DFT results

orthorhombic CoCrO4 (space group Pnma) by revTPSS → maximum site-projected spin moment 0.617 μ_B
monoclinic ordered Mg0.5Zn0.5O (space group C2/m), under 10 GPa by rigid-ion Morse (force field) → V/N 8.8 A^3/atom
monoclinic Co3ZnF8 (space group P2/m), -1.5% uniaxial deformation along [010] by PET-OMat-S (machine-learned potential) → V/N 12.1 A^3/atom
trigonal ordered WS1.5Se0.5 (space group P3m1) by PBE+D3(BJ) → B0 64 GPa